Calculated properties

## a Ge dangling bond (backed by two Si and one Ge) near the interface of SiO2 on relaxed Si0.5Ge0.5(001), 0.5 Å into the Si0.5Ge0.5 from interface 2, total charge 0, reaction: Ge-H + HCl → Ge-Cl + H2
r2SCAN+rVV10 results
remark: one path at one site in one model; the start differs between HSE06 and r2SCAN; not checked against measurements
E(initial) w.r.t. isolated passivated site (q = 0) + gas-phase HCl: 0.67 eV